{"formula": "I-covered Mo(110) (0.9 I atoms per nm² on the terrace)", "case": "etch step *Mo + *I → MoI(g) (the Mo is an adatom, and takes I from the terrace), 1.12 nm² supercell", "xc": "RPBE//r2SCAN+rVV10", "remark": "not checked against measurements", "reaction energy with the products still adsorbed [eV]": 0.16}
{"formula": "reaction Ru(tmm)* → Ru(CH2C(CH)CH2)* + H* on Ru(0001)", "case": "tmm: trimethylenemethane", "xc": "rev-vdW-DF2", "remark": "this method puts whole depositions too far uphill", "ΔE_rxn (species adsorbed separately) [eV]": -0.40}
{"formula": "a-SiO2 with an OH site density of 4.1 sites/nm²", "case": "reaction SiMe(NMe2)3 → SiC7H21N3(H)* (in which the surface's O-H bond parts, with what it took from the surface in brackets; SiMe(NMe2)3 = tris(dimethylamino)(methyl)silane), surface cell area 1.45 nm²", "xc": "rev-vdW-DF2//r2SCAN+rVV10", "remark": "not checked against measurements; one patch of a glass that a learned potential made; the reference surface relaxed to a lower form; the slab has a lower form", "ΔE_rxn (separated reactants → adsorbed products) [eV]": -1.43}
{"formula": "Al(CH3)F2(a) → AlF2(a) + CH3(a) at the Al-terminated RuAl(100) surface", "xc": "optB88-vdW//rev-vdW-DF2", "remark": "this method puts whole depositions too far uphill", "ΔE_rxn (species adsorbed separately) [eV]": 0.79}